First-principles data

| compound | space group | system | functional | remark | E$_f$ [eV] |
|---|---|---|---|---|---|
| zinc-blende ZnTe | - | neutral interstitial Te, tellurium-rich, 32 atoms/cell | DFT (LDA) | doubtful: it includes the strain energy of another functional's geometry | 2.04 |
| rhombohedral ZnSnO$_3$ | R32, no. 155 | neutral Zn vacancy, vs. pure elements, 40 atoms/cell | TPSS | doubtful: it includes the strain energy of another functional's geometry | 5.84 |
| SnSiC2 | P3m1 | neutral C vacancy (next to 1 Si and 3 Sn), 36-atom cell, from the pure elements | PET-OMat-S (machine-learned potential) | - | 0.49 |
| trigonal TaSi$_5$C$_6$ | P3m1, no. 156 | neutral Si vacancy (site 2 of 5), vs. pure elements, 48 atoms/cell | PET-OMAD-S (machine-learned potential) | - | 6.10 |